Simulation summary

| crystal | symmetry | system | functional | remark | result |
|---|---|---|---|---|---|
| iridium cobalt platinum silicide (IrCo₂PtSi₄) | No. 6 | - | DFT (r2SCAN) | - | mean density of states in a window of roughly ±0.2 eV centred on E_F 0.249 states/eV per atom |
| tantalum hafnium carbide (Ta₂HfC₃) | No. 139 | - | DFT (LDA) | - | mean density of states in a window of roughly ±0.2 eV centred on E_F 0.289 states/eV per atom |
| AlBAsSb | No. 25 | - | r²SCAN+rVV10 | - | mean density of states in a window of roughly ±0.2 eV centred on E_F 0.036 states/eV per atom |
| MnFe₄ intermetallic | No. 139 | biaxially strained by +2% in the (001) plane | DFT-PBEsol | doubtful | mean density of states in a window of roughly ±0.2 eV centred on E_F 1.046 states/eV per atom; DOS spin polarization near E_F 2.23 %; largest local spin magnetic moment μ_spin 2.501 μ_B |
| tungsten molybdenum silicide (WMoSi₄) | No. 12 | biaxially strained by -4.5% in the (001) plane | DFT-PBE | - | mean density of states in a window of roughly ±0.2 eV centred on E_F 0.111 states/eV per atom |
| Fe₂Co₃Pt₃ intermetallic | No. 99 | same cell size and shape as Fe₂Co₃Ni₃ | DFT-PBEsol | - | mean density of states in a window of roughly ±0.2 eV centred on E_F 0.980 states/eV per atom; DOS spin polarization near E_F 7.48 %; largest local spin magnetic moment μ_spin 2.528 μ_B |
| RuPtNi2Ge4 | Pm | - | DFT (LDA) | - | mean density of states in a window of roughly ±0.2 eV centred on E_F 0.357 states/eV per atom |
| Ag₂NiSn intermetallic | No. 25 | biaxially strained by +4.5% in the (001) plane | DFT-PBE | - | mean density of states in a window of roughly ±0.2 eV centred on E_F 0.484 states/eV per atom; elastic strain energy 19.27 meV atom⁻¹; average in-plane stress (tensile positive) 3.794 GPa |